Relaxed structures from a DFT study of a free-standing 4.8 nm thick (110) film of CuAl2 (I4/mcm); 45 atomic layers, both faces Al-terminated and cut 1.35 Å above the next Al layer

They can include metastable forms, forms that only their symmetry keeps from distorting, and reference structures, such as a clean host or a free molecule. Many lattices were held, and may come from another functional.

A film (46 Al and 22 Cu atoms), relaxed in PBEsol:
68
Lattice="4.7938 0 0 2.3969 4.2391 0 0 0 61.6" pbc="T T F"
Al 2.397 0.748 7.483
Al 2.397 3.491 7.483
Al 4.794 2.12 8.719
Cu 1.198 0 9.631
Cu 3.595 0 9.631
Al 2.397 2.12 10.344
Al 4.794 0.773 11.738
Al 4.794 3.466 11.738
Al 2.397 2.12 13.06
Cu 1.198 0 13.848
Cu 3.595 0 13.848
Al 4.794 2.12 14.615
Al 2.397 0.772 15.966
Al 2.397 3.467 15.966
Al 4.794 2.12 17.306
Cu 1.198 0 18.081
Cu 3.595 0 18.081
Al 2.397 2.12 18.854
Al 4.794 0.773 20.202
Al 4.794 3.467 20.202
Al 2.397 2.12 21.547
Cu 1.198 0 22.32
Cu 3.595 0 22.32
Al 4.794 2.12 23.091
Al 2.397 0.77 24.443
Al 2.397 3.469 24.443
Al 4.794 2.12 25.783
Cu 1.198 0 26.561
Cu 3.595 0 26.561
Al 2.397 2.12 27.331
Al 4.794 0.772 28.68
Al 4.794 3.467 28.68
Al 2.397 2.12 30.025
Cu 1.198 0 30.8
Cu 3.595 0 30.8
Al 4.794 2.12 31.575
Al 2.397 0.772 32.92
Al 2.397 3.467 32.92
Al 4.794 2.12 34.269
Cu 1.198 0 35.039
Cu 3.595 0 35.039
Al 2.397 2.12 35.817
Al 4.794 0.77 37.157
Al 4.794 3.469 37.157
Al 2.397 2.12 38.509
Cu 1.198 0 39.28
Cu 3.595 0 39.28
Al 4.794 2.12 40.053
Al 2.397 0.773 41.398
Al 2.397 3.467 41.398
Al 4.794 2.12 42.746
Cu 1.198 0 43.519
Cu 3.595 0 43.519
Al 2.397 2.12 44.294
Al 4.794 0.772 45.634
Al 4.794 3.467 45.634
Al 2.397 2.12 46.985
Cu 1.198 0 47.752
Cu 3.595 0 47.752
Al 4.794 2.12 48.54
Al 2.397 0.773 49.862
Al 2.397 3.466 49.862
Al 4.794 2.12 51.256
Cu 1.198 0 51.969
Cu 3.595 0 51.969
Al 2.397 2.12 52.881
Al 4.794 0.748 54.117
Al 4.794 3.491 54.117

A film (46 Al and 22 Cu atoms), relaxed in r2SCAN:
68
Lattice="4.7938 0 0 2.3969 4.2391 0 0 0 61.6" pbc="T T F"
Al 2.397 0.756 7.49
Al 2.397 3.483 7.49
Al 4.794 2.12 8.744
Cu 1.198 0 9.629
Cu 3.595 0 9.629
Al 2.397 2.12 10.331
Al 4.794 0.776 11.732
Al 4.794 3.464 11.732
Al 2.397 2.12 13.059
Cu 1.198 0 13.841
Cu 3.595 0 13.841
Al 4.794 2.12 14.604
Al 2.397 0.772 15.961
Al 2.397 3.467 15.961
Al 4.794 2.12 17.305
Cu 1.198 0 18.08
Cu 3.595 0 18.08
Al 2.397 2.12 18.846
Al 4.794 0.77 20.2
Al 4.794 3.469 20.2
Al 2.397 2.12 21.55
Cu 1.198 0 22.319
Cu 3.595 0 22.319
Al 4.794 2.12 23.091
Al 2.397 0.77 24.441
Al 2.397 3.469 24.441
Al 4.794 2.12 25.789
Cu 1.198 0 26.561
Cu 3.595 0 26.561
Al 2.397 2.12 27.334
Al 4.794 0.771 28.68
Al 4.794 3.468 28.68
Al 2.397 2.12 30.03
Cu 1.198 0 30.8
Cu 3.595 0 30.8
Al 4.794 2.12 31.57
Al 2.397 0.771 32.92
Al 2.397 3.468 32.92
Al 4.794 2.12 34.266
Cu 1.198 0 35.039
Cu 3.595 0 35.039
Al 2.397 2.12 35.811
Al 4.794 0.77 37.159
Al 4.794 3.469 37.159
Al 2.397 2.12 38.509
Cu 1.198 0 39.281
Cu 3.595 0 39.281
Al 4.794 2.12 40.05
Al 2.397 0.77 41.4
Al 2.397 3.469 41.4
Al 4.794 2.12 42.754
Cu 1.198 0 43.52
Cu 3.595 0 43.52
Al 2.397 2.12 44.295
Al 4.794 0.772 45.639
Al 4.794 3.467 45.639
Al 2.397 2.12 46.996
Cu 1.198 0 47.759
Cu 3.595 0 47.759
Al 4.794 2.12 48.541
Al 2.397 0.776 49.868
Al 2.397 3.464 49.868
Al 4.794 2.12 51.269
Cu 1.198 0 51.971
Cu 3.595 0 51.971
Al 2.397 2.12 52.856
Al 4.794 0.756 54.11
Al 4.794 3.483 54.11
